| Crystal | Space group | System | Theory | Result |
|---|---|---|---|---|
| AlBr$_{4}$Te$_{2}$ | I4/mmm, No. 139 | carriers: electrons | HSE06 | effective mass m* of electrons along the axis of smallest mass from the HSE06 hybrid functional 0.63 m_0; assured DOS mass m$_{d}$* for electrons from HSE06 2.49 m_0; electron complexity factor (HSE06) 4.3; assured Fermi surface complexity factor for electrons from HSE06 4.3; minimum vertical separation between the two lowest conduction bands near the CBM (HSE06) 0.64 eV; minimum direct CB1–CB2 splitting near the CBM (HSE06, up to 5 eV) 0.64 eV |
| InO$_{6}$TeTl | P321, No. 150 | carriers: electrons | HSE06 | effective mass m* of electrons along the axis of smallest mass from the HSE06 hybrid functional 0.20 m_0; HSE06 conduction-band effective mass in the heavy-mass direction 0.23 m_0; assured DOS mass m$_{d}$* for electrons from HSE06 0.21 m_0; electron complexity factor (HSE06) 1; assured Fermi surface complexity factor for electrons from HSE06 1; minimum direct CB1–CB2 splitting near the CBM (HSE06, up to 5 eV) 3.40 eV |
| CdGeN2 | Pna21 | carriers: electrons | HSE06 | effective mass m* of electrons along the axis of smallest mass from the HSE06 hybrid functional 0.18 m_0; HSE06 conduction-band effective mass in the heavy-mass direction 0.20 m_0; m*$_{DOS}$,e (HSE06) 0.18 m_0; assured DOS mass m$_{d}$* for electrons from HSE06 0.18 m_0; electron complexity factor (HSE06) 1; assured Fermi surface complexity factor for electrons from HSE06 1 |
| Cd$_{3}$GeO$_{5}$ | P2$_{1}$, No. 4 | carriers: electrons | HSE06 | effective mass m* of electrons along the axis of smallest mass from the HSE06 hybrid functional 0.24 m_0; HSE06 conduction-band effective mass in the heavy-mass direction 0.25 m_0; m*$_{DOS}$,e (HSE06) 0.24 m_0; assured DOS mass m$_{d}$* for electrons from HSE06 0.24 m_0; electron complexity factor (HSE06) 1; assured Fermi surface complexity factor for electrons from HSE06 1 |
| BiGaGe$_{10}$O$_{24}$ | Cmm2, No. 35 | carriers: electrons | HSE06 | effective mass m* of electrons along the axis of smallest mass from the HSE06 hybrid functional 0.29 m_0; HSE06 conduction-band effective mass in the heavy-mass direction 0.88 m_0; m*$_{DOS}$,e (HSE06) 0.46 m_0; assured DOS mass m$_{d}$* for electrons from HSE06 0.46 m_0; electron complexity factor (HSE06) 1; assured Fermi surface complexity factor for electrons from HSE06 1 |
| GaInN$_{2}$ | Pna2$_{1}$, No. 33 | carriers: electrons | HSE06 | effective mass m* of electrons along the axis of smallest mass from the HSE06 hybrid functional 0.14 m_0; HSE06 conduction-band effective mass in the heavy-mass direction 0.16 m_0; assured DOS mass m$_{d}$* for electrons from HSE06 0.14 m_0; electron complexity factor (HSE06) 0.9; assured Fermi surface complexity factor for electrons from HSE06 0.9; minimum vertical separation between the two lowest conduction bands near the CBM (HSE06) 2.84 eV |